SrRhGe3 [I4mm]; HSE; density of states within about 0.2 eV of the Fermi level: 0.292 states/eV per atom
SrYNi2Ge4 [C2], La incorporated on the Sr sublattice, site fraction 1/4; r²SCAN; density of states within about 0.4 eV of the Fermi level: 0.393 states/eV per atom
In2Al2N3Sb [Pm], neutral In-on-Al antisite (site 4 of 4), 32-atom cell, from the pure elements; r²SCAN; formation energy: 2.41 eV
ScHfIrCo [F-43m]; PET-OMat-S (machine-learned potential) (remark: without LO-TO splitting); highest zone-center phonon: 245 cm⁻¹
La2Pt6Zn, (0001) film, roughly 12 angstroms thick, using the ordered phase's crystallographic axes, outermost platinum atoms replaced by nickel; HSE; calculated band gap: 0.00 eV
LaMn2SiN [Cmcm], (100) slab, film thickness 7.6 Å; PBEsol+DMFT (remark: not the ground state); largest lasting moment of a d shell in the paramagnet: 3.070 μB; largest instantaneous moment of a d shell: 3.352 μB
Mg6GaSn [P4/mmm]; GGA-PBEsol; density of states within about 0.4 eV of the Fermi level: 0.377 states/eV per atom
PdSe [P42/m]; OFR2; density of states within about 0.4 eV of the Fermi level: 0.422 states/eV per atom
L12 Fe3Ga; GGA-PBEsol; bulk modulus: 190 GPa
Mo3CoNi2Si3 [Imm2], (100) slab, film thickness 7.4 Å; BEEF-vdW (remark: doubtful: it includes the strain energy of another functional's geometry); surface energy: 1.83 J/m²
Co3Pd [I4/mmm]; PBEsol+DMFT; largest lasting moment of a d shell in the paramagnet: 1.399 μB; largest instantaneous moment of a d shell: 1.811 μB
Ti3MoC4 [I4/mmm]; GGA-PBEsol; lowest optical phonon at the zone centre (negative if imaginary): 232.3 cm⁻¹
La2In [Pnma], (010) slab, film thickness 5.5 Å; r2SCAN+SOC; work function: 2.86 eV
La2Pd3Ga4Sn [P-4m2], neutral H at an interstitial site, relative to the pure elements, supercell of 30 atoms; MS1 (remark: doubtful: it includes the strain energy of another functional's geometry); formation energy: -0.06 eV
CePd2In [P63/mmc]; GGA-PBEsol; magnetic moment: 0.14 μB per atom
RhNbO4 [I41md]; mBEEF; calculated band gap: 1.41 eV